First-principles data

r2SCAN+rVV10//rev-vdW-DF2 run on acac-release step SiH3OC(CH3)(CHC(CH3)(O))* ⟶ acac* + SiH3* at the Ru(10-15) surface, acac: acetylacetonate (remark: the same calculation in rev-vdW-DF2 missed its lab check; it probably has a faster way to split; only an estimate, as no saddle converged; a reactant or product has no intact minimum) finished: transition-state level on the energy profile, with the gas-phase reactant as zero = -2.54 eV
rev-vdW-DF2 run on NH3* → NH2* + H* on Mo(110) precovered with 3.6 Br/nm², 1.12 nm² cell (remark: this method missed its lab check on clean surfaces' barriers; any barrier to entering the layer is left out) finished: transition-state level on the energy profile, with the gas-phase reactant as zero = -0.37 eV
optB88-vdW//rev-vdW-DF2 run on O2(ads) → 2 O(ads) on Rh(111) with 9.9 preadsorbed O atoms per nm², 1.01 nm² cell (remark: the same calculation in rev-vdW-DF2 missed its lab check on clean surfaces' barriers; the layer rearranges into a higher form than its reference, and a lower one may exist; the search may have missed a lower arrangement of the layer; any barrier to entering the layer is left out) finished: transition-state level on the energy profile, with the gas-phase reactant as zero = 0.16 eV
RPBE//rev-vdW-DF2 run on the reaction SiCl3N(CH3)2* → SiCl2N(CH3)2* + Cl* on Si-terminated NiSi2(111) finished: transition-state level on the energy profile, with the gas-phase reactant as zero = 1.61 eV
optB88-vdW//rev-vdW-DF2 run on reaction Ir(EtCp)(cod)* → Ir(cyclo[CCH2CH2CHCHCH2CH2CH])(EtCp)* + H* on Ir(111) precovered with 7.4 O per nm², 1.61 nm² cell, cod: 1,5-cyclooctadiene (remark: the same calculation in rev-vdW-DF2 missed its lab check on clean surfaces' barriers; any barrier to entering the layer is left out) finished: transition-state level on the energy profile, with the gas-phase reactant as zero = -0.43 eV
r2SCAN+rVV10//rev-vdW-DF2 run on elementary step Co(CH2CHCH2)(CO)3* + * → Co(CH2CHCH2)(CO)2* + CO* on Si-terminated CoSi2(111) (remark: the same calculation in rev-vdW-DF2 missed its lab check) finished: transition-state level on the energy profile, with the gas-phase reactant as zero = -0.52 eV